LaVO3 [Imma] | r2SCAN+U | electron effective mass: 3.30 electron masses
CsBiNb2O7 [Pmc21] | r²SCAN | electron effective mass: 0.90 electron masses
C30H38S12 [P-1] | r2SCAN+rVV10 | electron effective mass: 2.70 electron masses
Cs3Bi7Se12 [Cm] | r2SCAN+rVV10 | electron effective mass: 0.28 electron masses
RhNbO4 [C2/m] | r²SCAN | electron effective mass: 0.68 electron masses
Cs2AgLaI6 [P-3m1] | r2SCAN+rVV10 | electron effective mass: 0.84 electron masses
K3Pr2TmTe6 [C2/m] | r2SCAN+rVV10 | electron effective mass: 0.50 electron masses
Rb5PaO5 [C2/c] | r²SCAN | electron effective mass: 0.80 electron masses
Ba3BN3 [P4/mmm] | r²SCAN | electron effective mass: 0.45 electron masses
Fr2Pt3Te4 [Fmmm] | r2SCAN+rVV10 | electron effective mass: 0.71 electron masses
NaLi2(NH)(NH2) [Pm] | r²SCAN | electron effective mass: 0.49 electron masses
RaPb2BrF5 [P4/nmm] | r²SCAN | electron effective mass: 0.50 electron masses